Q: What does r²SCAN+rVV10 give for monoclinic RhICl2 [C2/m]?
A: The E_f is -0.74 eV atom⁻¹.

Task: estimate the r²SCAN result for tetragonal MnNi2RhN [P4/mmm].
Answer: ⟨V_Bader⟩(Mn) 9.4 Å³, ⟨V_Bader⟩(Ni) 10.1 Å³, ⟨V_Bader⟩(Rh) 17.5 Å³ and ⟨V_Bader⟩(N) 8.1 Å³